First-principles data

TiGe₃N₄O₂ [P1] by HSE06 → calculated band-gap energy 4.43 eV